When a tantalum–strontium defect pair (TaHf–SrHf) in hafnium(IV) oxide (HfO₂) (#29) (charge -2, spin 1/2, about C1 symmetry, nucleus: Hf with 7 O at 1.95 to 2.28 Å, 3.96 Å from the atom with the most spin) is calculated with r²SCAN on HSE06 geometries (remark: the electron may be partly the host's own), the atomic spin population (Voronoi partitioning) is 0.006 electrons.
When a silver-for-silicon substitution (AgSi) in 4H-carborundum (4H polytype, charge -2, spin 1/2, on the hexagonal site of Si, about C1 symmetry, nucleus: Si with 4 C at 1.83 to 1.90 Å, 4.94 Å from the atom with the most spin) is calculated with hybrid DFT (HSE06), the atomic spin population (Voronoi partitioning) is 0.016 electrons, the s contribution to the site's PAW-sphere spin magnetisation is -0.002 electrons, the net p-electron spin within the atom's projector augmented-wave sphere is -0.002 electrons and the Nd↑ − Nd↓ in the atom's PAW sphere is 0.010 electrons.